DFT results

crystal	symmetry	system	method	remark	result
Ir16TiY7O48	P31m	-	DFT (r2SCAN)	the magnetic order is undecided	magnetic moment per atom 0.0 μ_B/atom
CoFeTiSi	R-3m	-	DFT (r2SCAN)	-	bulk modulus 210 GPa
GaIrYb	Pnma	-	DFT (r2SCAN)	-	formation energy per atom -0.8 eV atom⁻¹
AlAgP2S6	C2	-	DFT (r2SCAN)	-	mass per unit volume 3.03 g/cm3; ΔE vs. competing phases -11 meV per atom; atomisation energy per atom 3.63 eV atom⁻¹
CsRbPdTeO5	P21/m	-	DFT (r2SCAN)	-	magnetic moment per atom 0.0 μ_B/atom
Tc2Cr2Ti3	R-3m	(11-20) surface	DFT (r2SCAN)	-	surface formation energy 2.4 J/m^2
BiGd3O6	R-3	-	DFT (r2SCAN)	-	mass per unit volume 8.32 g/cm3; ΔE vs. competing phases 68 meV per atom; atomisation energy per atom 6.20 eV atom⁻¹
K6Si2H5S4Cl	I4	-	derived from HSE06, and from the study of self-trapping (r2SCAN, with the carrier's self-interaction removed), with any spin-orbit correction	-	calculated band gap (including any spin-orbit correction) minus the self-trapped hole level depth 3.00 eV
GaIn6GdSe20	P21	-	r2SCAN+rVV10	-	volume 28 Å³/atom
BeGeAs2	Pna21	-	DFT (r2SCAN)	-	modulus of rigidity 58 GPa; Young's modulus (Y) 139 GPa
BeMn16Ca7As16	Cm	-	DFT (r2SCAN)	-	mass per unit volume 4.61 g/cm3; ΔE vs. competing phases 37 meV per atom; atomisation energy per atom 3.71 eV atom⁻¹
CH4	I-42m	-	r2SCAN+rVV10	-	formation energy per atom -0.3 eV atom⁻¹